SCAN0 predicts that Ga₂AlSb₃ [I4̄m2, #119] (under uniaxial strain of +1.2% in the [100] direction) has a theoretical direct band gap of 1.459 eV.
HSE06 predicts that In₃P₂As [P4̄m2, #115] has a theoretical direct band gap of 1.042 eV.
PBEsol gives Mg₃Te₂Cl₂ [I2₁3, #199] a theoretical direct band gap of 2.596 eV.
SOGGA gives BeZn₅Se₆ [P3m1, #156] a theoretical direct band gap of 1.454 eV.
r2SCAN+rVV10 predicts that MgZn4Se3Te2 [R3m] has a theoretical direct band gap of 1.123 eV.
DD-RSH-CAM predicts that CaLaNO [R3m, #160] (constrained to the SrLaNO lattice) has a theoretical direct band gap of 3.739 eV.
r2SCAN+D3(BJ)-ATM predicts that Ga₃BP₄ [R3m, #160] has a theoretical direct band gap of 1.014 eV.
r2SCAN gives YScGaN₃ [P3m1, #156] (+1.5% uniaxial deformation along [11̄00], cell otherwise fixed) a theoretical direct band gap of 2.200 eV.
mBJ gives Cu2GeS2Te [Imm2] (+1% uniaxial strain along [010]) a theoretical direct band gap of 0.641 eV.
PBEsol gives HgZnSeTe [Cc, #9] (remark: doubtful: the gap is so narrow that the bands may be crossed or inverted) a theoretical direct band gap of 0.048 eV.
HSE12 predicts that MgAl₂Se₄ [P4̄2m, #111] has a theoretical direct band gap of 3.611 eV.
HSE06 predicts that KZn₂BO₃Cl₂ [R32, #155] has a theoretical direct band gap of 5.929 eV.